ScAsS (No. 62) by r2SCAN => bulk modulus 54 GPa
Hg5Se4S (R3m) by r2SCAN+rVV10 => bulk modulus 55 GPa
Cs3As2Cl9 (P-3m1) by r2SCAN+rVV10 => bulk modulus 17 GPa
Ba2LaTaO6 (No. 12) by r2SCAN => bulk modulus 132 GPa
BaSrHf2O6 (No. 225) by r2SCAN => bulk modulus 173 GPa
Sb(BF4)F4 (Cmcm) by r2SCAN => bulk modulus 8 GPa
BaY2S4 (Pnma) by r2SCAN => bulk modulus 64 GPa
ordered Sc1.5Ga0.5N (No. 194) by r2SCAN+rVV10 => bulk modulus 141 GPa